Simulation summary

Within DFT (r2SCAN), Zr₂GeO₂ [P2₁/m, No. 11] (spin polarization neglected) is found to have a density of 6.44 g/cm³, a cohesive energy of 6.73 eV/atom and a states at Fermi level of 0.124 per eV per atom.
Within hybrid DFT (HSE06), Na₂Se₂O₇ [C2/c, No. 15] is found to have a calculated least direct gap of 5.25 eV, a density of 2.95 g/cm³ and an energy above competing phases of 11 meV/atom.
Within r2SCAN+U, Cu₃Ni₂Re₂O₁₂ [Pn3̄, No. 201] is found to have a formation energy of -1.35 eV/atom.
Within r2SCAN+U+rVV10, Hg₂MnF₆ [P2₁/c, No. 14] is found to have a largest atomic moment of 4.18 μB, a magnetisation of 0.00 T and a lead of parallel spins over the best other order of -10 meV per magnetic atom.
Cs₂Hg(TeO₃)₂ [C2/m, No. 12] was studied in DFT (r2SCAN), where its calculated band gap equals 3.17 eV.
Within DFT (r2SCAN), the (201) surface of SbSI [Pnma, No. 62] is found to have a surface energy of 0.09 J/m2.
Zr₄NbWN₆ [Pm, No. 6] was studied in DFT (r2SCAN), where its magnetic moment equals 0.00 μB/atom.
Pd₅Ag₂Si₃ [Cmcm, No. 63] was studied in DFT (r2SCAN), where its magnetic moment equals 0.00 μB/atom.
Ni6Ir [R-3] (no spin) was studied in DFT (r2SCAN), where its density equals 11.75 g/cm³, its cohesive energy equals 4.94 eV/atom and its states at Fermi level equals 1.895 per eV per atom.
LaBiZnO4 [Pca21] was studied in r2SCAN+rVV10, where its magnetic moment equals 0.00 μB/atom.
Within r2SCAN+DMFT at 600 K, paramagnetic, BaVO3 [Pm-3m] (double counting: following, bands: r2scan, kelvin: 600) is found to have a paramagnet's gap by DMFT of 0.0 eV, a paramagnet's largest lasting local moment along one axis by DMFT of 0.44 μB and a largest instantaneous local moment along one axis by DMFT of 1.57 μB.
Mg₂TiNbO₅N [Pbca, No. 61] was studied in DFT (r2SCAN), where its shear modulus equals 84 GPa and its Young's modulus equals 215 GPa.
Y2TaPdS6 [P21/c] was studied in r2SCAN+rVV10, where its density equals 5.41 g/cm³, its energy above competing phases equals 105 meV/atom, its cohesive energy equals 5.56 eV/atom and its states at Fermi level equals 0.27 per eV per atom.
Hf6CrMn3Ga2N2 [Imma] was studied in DFT (r2SCAN), where its bulk modulus equals 144 GPa.
CdSnAs₂ [Pna2₁, No. 33] was studied in r2SCAN+rVV10, where its volume equals 28.0 Å³/atom.
Within hybrid DFT (HSE06), Ni₃CoO₄ [I4/mmm, No. 139] is found to have a volume of 9.2 Å³/atom.